{"formula": "amorphous 3:2:1 indium-gallium-zinc oxide", "case": "In atom (neighbours O at 2.11, 2.13, 2.15, 2.21, 2.22 and 2.37 Å; nearest metal Ga at 3.05 Å; 4.21 Å from the defect) at interstitial H (charge 0; as H on metal; nearest metals Zn at 1.7 Å, Ga at 2.5 Å, In at 2.8 Å, Ga at 2.9 Å and In at 2.9 Å)", "xc": "HSE06 on r2SCAN geometries", "remark": "a learned potential made the glass; this method's Ga and In couplings were 30 to 70% too small in two measured radicals; the isotropic part lacks core polarization; this form is never the stable one in HSE06", "a_iso(¹¹⁵In) [MHz]": -56.5, "principal ¹¹⁵In hyperfine coupling constant of least magnitude [MHz]": -54.6, "principal hyperfine parameter Aii of ¹¹⁵In (second largest in magnitude) [MHz]": -57.2, "A_max(¹¹⁵In) (hyperfine principal value of largest magnitude) [MHz]": -57.8}
{"formula": "wurtzite AlN", "case": "C(N) center, charge +1, spin 1, about C1 symmetry, nucleus: Al with 3 N at 1.84 to 1.87 Å and 1 C at 2.04 Å, 2.04 Å from the atom with the most spin", "xc": "r2SCAN on HSE06 geometries", "e²qQ/h of ²⁷Al [MHz]": 9.10, "Voronoi atomic spin population ρ [electrons]": 0.046}
{"formula": "MoCl3(ad) → MoCl2(ad) + Cl(ad) on β-Mo2N(001) (Mo/N-terminated)", "xc": "optB88-vdW//rev-vdW-DF2", "remark": "the same calculation in rev-vdW-DF2 missed its lab check", "activation energy (Ea) relative to the adsorbed reactant state [eV]": 0.00}
{"formula": "an adatom of Cl on free-standing monolayer 2H-MoSe2", "xc": "r2SCAN+rVV10", "remark": "such values missed their lab check", "donor level (0/+1) above Ev [eV]": 0.00, "donor level (0/+1) below Ec [eV]": 1.57, "(+1/0) transition level referenced to vacuum [eV]": -5.58, "acceptor level (-1/0) above Ev [eV]": 0.74, "acceptor level (-1/0) below Ec [eV]": 0.83, "(0/-1) transition level referenced to vacuum [eV]": -4.84}